First-principles data

We ran HISS+SOC on the (11-20) face of Th2N2S [P-3m1, no. 164] (film 4.0 angstroms in thickness) and found that its ionization potential is 4.70 eV.
We ran N12-SX on the (100) face of Sc3AuO6 [P-1, no. 2] (film 6.4 angstroms in thickness) and found that its calculated band gap is 4.13 eV.